Calculated properties

Task: estimate the DFT-r2SCAN result for Ga₃Zn₂Mg (#166).
Answer: d_NN(Ga–Ga) 2.69 Å, d_NN(Zn–Zn) 2.71 Å and nearest-neighbour bond length d(Mg–Ga) 2.91 Å

Task: estimate the DFT-r2SCAN result for Ti₄CNS₂ (#164).
Answer: nearest-neighbour bond length d(Ti–N) 2.12 Å, nearest-neighbour bond length d(Ti–C) 2.15 Å and nearest-neighbour bond length d(Ti–S) 2.51 Å

Q: What does r2SCAN+rVV10 give for Bi₂PtKCs (#51)?
A: The nearest-neighbour bond length d(Pt–Bi) is 2.75 Å, the nearest-neighbour bond length d(K–Pt) is 3.13 Å and the nearest-neighbour bond length d(Cs–K) is 3.68 Å.

Task: estimate the DFT-r2SCAN result for Al₄Ru₅Sc (#123).
Answer: nearest-neighbour bond length d(Ru–Al) 2.59 Å and nearest-neighbour bond length d(Sc–Ru) 2.73 Å

Task: estimate the r2SCAN+U result for Ag2CuF6 (P21/c).
Answer: nearest-neighbour bond length d(Cu–F) 1.90 Å and nearest-neighbour bond length d(Ag–F) 2.09 Å

Task: estimate the DFT-r2SCAN result for Ga₃Zn₅La₂ (#72).
Answer: nearest-neighbour bond length d(Zn–Ga) 2.49 Å and nearest-neighbour bond length d(La–Ga) 3.26 Å

Task: estimate the DFT-r2SCAN result for Ni₂HoGe₂ (#139).
Answer: nearest-neighbour bond length d(Ni–Ge) 2.33 Å and nearest-neighbour bond length d(Ho–Ge) 3.11 Å

Q: What does DFT-r2SCAN give for SnZr₂Mg (#123)?
A: The nearest-neighbour bond length d(Mg–Sn) is 3.10 Å and the d_NN(Zr–Zr) is 3.10 Å.

Q: What does r2SCAN+rVV10 give for PdMgKCl₆ (#5)?
A: The nearest-neighbour bond length d(Pd–Cl) is 2.33 Å, the nearest-neighbour bond length d(Mg–Cl) is 2.43 Å and the nearest-neighbour bond length d(K–Cl) is 3.06 Å.

Q: What does r2SCAN+rVV10 give for K2NaRhCl6 (P-3m1)?
A: The nearest-neighbour bond length d(Rh–Cl) is 2.36 Å, the nearest-neighbour bond length d(Na–Cl) is 2.70 Å and the nearest-neighbour bond length d(K–Cl) is 3.21 Å.

Q: What does DFT-r2SCAN give for TiNbGe2As2 (P4mm)?
A: The d_NN(Ge–Ge) is 2.52 Å, the nearest-neighbour bond length d(Ti–As) is 2.69 Å and the nearest-neighbour bond length d(Nb–As) is 2.73 Å.

Task: estimate the DFT-r2SCAN result for AgRh₂Y₅ (#140).
Answer: nearest-neighbour bond length d(Y–Rh) 2.85 Å and nearest-neighbour bond length d(Y–Ag) 3.26 Å

Task: estimate the r2SCAN+rVV10 result for Tl₂B₂Se₇ (#15).
Answer: nearest-neighbour bond length d(B–Se) 2.04 Å and nearest-neighbour bond length d(Tl–Se) 3.25 Å

Q: What does r2SCAN+rVV10 give for NbPOCl₈ (#62)?
A: The nearest-neighbour bond length d(P–O) is 1.48 Å, the nearest-neighbour bond length d(P–Cl) is 1.97 Å, the nearest-neighbour bond length d(Nb–O) is 2.18 Å and the nearest-neighbour bond length d(Nb–Cl) is 2.28 Å.

Task: estimate the r2SCAN+rVV10 result for Rb2NaInSb2 (Ibam).
Answer: nearest-neighbour bond length d(In–Sb) 2.92 Å, nearest-neighbour bond length d(Na–Sb) 3.17 Å and nearest-neighbour bond length d(Rb–Sb) 3.69 Å

Q: What does DFT-r2SCAN give for OsNa₂KO₅ (#71)?
A: The nearest-neighbour bond length d(Os–O) is 1.86 Å, the nearest-neighbour bond length d(Na–O) is 2.32 Å and the nearest-neighbour bond length d(K–O) is 2.84 Å.

Q: What does r2SCAN+U+rVV10 give for VF4 (P21/c)?
A: The nearest-neighbour bond length d(V–F) is 1.73 Å.

Task: estimate the DFT-r2SCAN result for PtCoSc₄ (#15).
Answer: nearest-neighbour bond length d(Sc–Co) 2.60 Å and nearest-neighbour bond length d(Sc–Pt) 2.77 Å

Task: estimate the DFT-r2SCAN result for ZnPbLi₂O₄ (#10).
Answer: nearest-neighbour bond length d(Pb–O) 2.12 Å, nearest-neighbour bond length d(Li–O) 2.15 Å and nearest-neighbour bond length d(Zn–O) 2.15 Å

Task: estimate the DFT-r2SCAN result for magnesium sulphide (#59).
Answer: nearest-neighbour bond length d(Mg–S) 2.44 Å

Task: estimate the DFT-r2SCAN result for Pt₂NiLa₃ (#62).
Answer: nearest-neighbour bond length d(Ni–Pt) 2.58 Å, nearest-neighbour bond length d(La–Ni) 2.93 Å and nearest-neighbour bond length d(La–Pt) 3.03 Å

Task: estimate the DFT-r2SCAN result for InNaP₂O₇ (#5).
Answer: nearest-neighbour bond length d(P–O) 1.51 Å, nearest-neighbour bond length d(In–O) 2.13 Å and nearest-neighbour bond length d(Na–O) 2.26 Å

Task: estimate the DFT-r2SCAN result for KTiHF6 (P1).
Answer: nearest-neighbour bond length d(H–F) 1.05 Å, nearest-neighbour bond length d(Ti–F) 1.77 Å and nearest-neighbour bond length d(K–F) 2.65 Å

Q: What does r2SCAN+rVV10 give for diphosphorus pentasulfide (#15)?
A: The nearest-neighbour bond length d(P–S) is 1.91 Å.

Task: estimate the DFT-r2SCAN result for Ni₃AsS (#26).
Answer: nearest-neighbour bond length d(Ni–S) 2.19 Å and nearest-neighbour bond length d(Ni–As) 2.28 Å

Q: What does DFT-r2SCAN give for aragonite-type lanthanum borate?
A: The nearest-neighbour bond length d(B–O) is 1.37 Å and the nearest-neighbour bond length d(La–O) is 2.45 Å.

Task: estimate the r2SCAN+rVV10 result for Tl₂K₃Br₅ (#12).
Answer: nearest-neighbour bond length d(K–Br) 3.06 Å and nearest-neighbour bond length d(Tl–Br) 3.35 Å

Task: estimate the DFT-r2SCAN result for Rh₆LaGe₃Sb (#187).
Answer: nearest-neighbour bond length d(Rh–Ge) 2.50 Å, nearest-neighbour bond length d(Rh–Sb) 2.58 Å and nearest-neighbour bond length d(La–Rh) 3.16 Å

Task: estimate the r2SCAN+rVV10 result for FrAgPuS3 (Cmcm).
Answer: nearest-neighbour bond length d(Ag–S) 2.47 Å, nearest-neighbour bond length d(Pu–S) 2.73 Å and nearest-neighbour bond length d(Fr–S) 3.56 Å

Task: estimate the DFT-r2SCAN result for Sm2SiO4Se (Pbcm).
Answer: nearest-neighbour bond length d(Si–O) 1.63 Å, nearest-neighbour bond length d(Sm–O) 2.43 Å and nearest-neighbour bond length d(Sm–Se) 2.94 Å

Task: estimate the DFT-r2SCAN result for Ba7Ag(BO3)6 (P-1).
Answer: nearest-neighbour bond length d(B–O) 1.36 Å, nearest-neighbour bond length d(Ag–O) 2.08 Å and nearest-neighbour bond length d(Ba–O) 2.64 Å

Task: estimate the r2SCAN+U result for yttrium iron borate (#152).
Answer: nearest-neighbour bond length d(B–O) 1.36 Å, nearest-neighbour bond length d(Fe–O) 1.97 Å and nearest-neighbour bond length d(Y–O) 2.32 Å